1. LiNbO3-type ZnGeO3 (space group R3c), +2% uniaxial strain along [11-20]: DFT-HSE06 calculated smallest direct gap 3.562 eV
2. K2S2O5 (space group P21/m), -1.5% biaxial strain in the (001) plane: rSCAN calculated smallest direct gap 3.991 eV
3. ordered Sc0.75In0.25N (space group Pm-3m): DFT-PBEsol calculated smallest direct gap 0.652 eV
4. RbAuF6 (space group R-3m): DFT-HSE06 calculated smallest direct gap 4.683 eV, hole mass (harmonic mean over directions) 4.553 m_e, shear modulus (Hill average) 5.58 GPa, Young's modulus (Hill average) 14.63 GPa, elastic constant C11 21.82 GPa, elastic constant C12 10.18 GPa
5. InAl2PAs2 (space group P3m1), -1% uniaxial strain along [0001]: DFT-HSE06 calculated smallest direct gap 1.835 eV
6. ordered AlP0.75As0.25 (space group R3m), -0.5% biaxial strain in the (0001) plane: WC calculated smallest direct gap 2.104 eV
7. NaS (space group P-1): DFT-HSE06 calculated smallest direct gap 2.993 eV
8. TiSnS4 (space group I-4): DFT-r2SCAN calculated smallest direct gap 1.557 eV